Crystal  Symmetry  Method  Result
CaScSn₆  P4/mmm, tetragonal  r²SCAN  states at the Fermi level 0.40 per eV per atom
IrPd2Zn5  I4/mmm  r²SCAN  states at Fermi level with spin-orbit coupling 0.25 per eV per atom
PdAu2Bi2  C2/m  r²SCAN  unscreened plasma energy of free electrons 4.78 eV; least unscreened plasma energy over polarisations 4.26 eV; lowest plasmon 10.49 eV; plasmonic quality −ε1/ε2 at 633 nm 0.54; sunlight absorbed by an opaque piece 30 %; daylight through a 10 nm film 19 %
Al₂Cu₂NiPdTi₂  P-4m2, tetragonal  r²SCAN  mean Bader charge (Ti) 1.40 e; mean Bader charge (Ni) -1.62 e; mean Bader charge (Pd) -1.95 e; mean Bader charge (Cu) -1.00 e; mean Bader charge (Al) 1.38 e
Ag₂F₆Sn  P2₁/c, monoclinic  r²SCAN  energy of formation -2.0 eV/atom
6H-perovskite Ba₃BiIr₂O₉  -  r²SCAN  net moment 0.0 μB/atom
Ba₃O₉ScSn₂  P-3m1, trigonal  r²SCAN  volume 14 Å³/atom
NpPuS₄Tl₂  P2/m, monoclinic  r2SCAN+rVV10  mean Bader basin volume (Tl) 30.4 Å³; mean Bader basin volume (Np) 20.9 Å³; mean Bader basin volume (Pu) 20.6 Å³; mean Bader basin volume (S) 28.5 Å³
Al₃Ga₂Zn₄  P3m1, trigonal  r²SCAN  interband ε2 (0.5 eV) 274; interband ε2 (0.75 eV) 111; interband ε2 (1 eV) 76; interband ε2 (1.25 eV) 46; interband ε2 (1.5 eV) 30; interband ε2 (2 eV) 13
Mg₄MnSe₅  I-4, tetragonal  r2SCAN+rVV10  electrons per atom (filled shells, Mn 3d) 5.3; band centre from the valence band top (filled shells, Mn 3d) -2.22 eV; electrons per atom (filled shells, Se 4p) 5.4; band centre from the valence band top (filled shells, Se 4p) -1.94 eV
CuGeOPa  P4/nmm, tetragonal  r²SCAN  mean Bader basin volume (Pa) 18.1 Å³; mean Bader basin volume (Cu) 13.2 Å³; mean Bader basin volume (Ge) 19.3 Å³; mean Bader basin volume (O) 10.8 Å³
O₆RaRe₂  Cmmm, orthorhombic  r²SCAN  nearest neighbours (Re–O) 1.89 Å; nearest neighbours (Ra–O) 2.66 Å